{"formula": "2H-ScCuO2", "sg": "P63/mmc", "case": "+3.6% shear strain between [1-100] and [11-20]", "xc": "DFT (PBEsol)", "energy relative to the unstrained cell [meV/atom]": 3.724, "shear stress [GPa]": 2.632}
{"formula": "triclinic In2SnS5", "sg": "P1", "xc": "PET-MAD-S 1.6 (machine-learned potential)", "shear modulus (Hill average) [GPa]": 10.61, "Young's modulus (Hill average) [GPa]": 26.56, "Poisson's ratio (Hill average)": 0.252, "longitudinal speed of sound in a polycrystal [km/s]": 2.999, "transverse speed of sound in a polycrystal [km/s]": 1.726, "elastic Debye temperature [K]": 184.4}
{"formula": "trigonal Y3PtLi2", "sg": "P-3m1", "case": "same cell size and shape as Y3PtZn2", "xc": "WC", "density of states within about 0.2 eV of the Fermi level [states/eV per atom]": 0.637}
{"formula": "tetragonal Fe3Pt2Pd3", "sg": "P-4m2", "xc": "DFT (PBEsol)", "volume [Å³ per atom]": 13.7}
{"formula": "tetragonal Sn2GeSiP4", "sg": "I-4", "xc": "DFT (LDA)", "density of states within about 0.2 eV of the Fermi level [states/eV per atom]": 0.167}
{"formula": "tetragonal Ca2Au4GaGe3", "sg": "P-4m2", "case": "at 8 GPa", "xc": "WC", "theoretical band gap [eV]": 0.00}
{"formula": "CoPt6Al", "sg": "P4/mmm", "xc": "DFT (r2SCAN)", "lattice constant a [Å]": 3.878, "lattice constant c [Å]": 7.788, "density [g/cm³]": 17.82, "mean distance to the nearest neighbour [Å]": 2.742}
{"formula": "Ni6PtGe4", "sg": "P3m1", "xc": "DFT (PBEsol)", "volume [Å³ per atom]": 12.9}
{"formula": "SnSi3", "sg": "P-4m2", "xc": "SCAN+rVV10", "theoretical band gap [eV]": 0.23}
{"formula": "cubic Au2CuIn", "sg": "Fm-3m", "xc": "optB88-vdW", "remark": "doubtful: it includes the strain energy of another functional's geometry", "formation energy [eV per atom]": -0.06}
{"formula": "monoclinic MnRuIr4", "sg": "P2/m", "xc": "DFT (LDA)", "net magnetic moment [μB per atom]": 0.20}
{"formula": "cubic KP6", "sg": "Pm-3m", "xc": "DFT (PBEsol)", "elastic constant C11 [GPa]": 21.69, "elastic constant C12 [GPa]": 24.49, "elastic constant C44 [GPa]": -1.06}
{"formula": "t-lanthanum vanadate", "case": "+1% axial strain in the [100] direction", "xc": "SOGGA", "energy relative to the unstrained cell [meV/atom]": 0.675, "uniaxial stress, positive in tension [GPa]": 1.682}
{"formula": "Sc3TaCo4", "sg": "P4/mmm", "xc": "MACE-MPA-0 (machine-learned potential)", "volume [Å³ per atom]": 15.0}
{"formula": "cubic ZnNbF6", "sg": "Fm-3m", "case": "under biaxial strain of -1.5% in the (001) plane", "xc": "WC", "remark": "doubtful: the average over energy may be far from the value at the Fermi level itself, and can even change the other way", "density of states within about 0.2 eV of the Fermi level [states/eV per atom]": 1.819}
{"formula": "TiAs2O6F2", "sg": "P-3m1", "xc": "HSE06+D3", "mean electron effective mass [electron masses]": 0.97}
{"formula": "monoclinic Hf2S2SeTe", "sg": "Pm", "case": "ordering with Pm symmetry, 60% of pairs unlike", "xc": "r2SCAN+rVV10", "lattice constant a [Å]": 6.294, "lattice constant b [Å]": 3.650, "lattice constant c [Å]": 7.038, "density [g/cm³]": 6.859, "mean distance to the nearest neighbour [Å]": 2.598}
{"formula": "tetragonal Co2Cu2Al3", "sg": "I4mm", "xc": "DFT (PBEsol)", "formation energy [eV per atom]": -0.34}
{"formula": "trigonal CsTlSnF6", "sg": "P312", "xc": "SevenNet-l3i5 (machine-learned potential)", "formation energy [eV per atom]": -2.54}
{"formula": "tetragonal MnCu2Ga", "sg": "P4/mmm", "xc": "DFT (r2SCAN)", "net magnetic moment [μB per atom]": 0.00}
{"formula": "trigonal Mg2Hg2STe3", "sg": "P3m1", "xc": "DFT (r2SCAN)", "density [g/cm³]": 5.598, "mean distance to the nearest neighbour [Å]": 2.690, "lattice constant a [Å]": 4.502, "lattice constant c [Å]": 14.62, "mean distance from the Mg site to its 4 nearest neighbours [Å]": 2.739}
{"formula": "hexagonal YIr3Si2", "sg": "P6/mmm", "xc": "hybrid DFT (HSE06)", "lowest optical phonon at the zone centre (negative if imaginary) [cm⁻¹]": 57.97}
{"formula": "Y8S3", "sg": "R-3m", "xc": "SevenNet-0 (machine-learned potential)", "bulk modulus [GPa]": 56}
{"formula": "orthorhombic V6CrMn", "sg": "Cmmm", "xc": "DFT (PBEsol)", "density of states within about 0.2 eV of the Fermi level [states/eV per atom]": 1.095}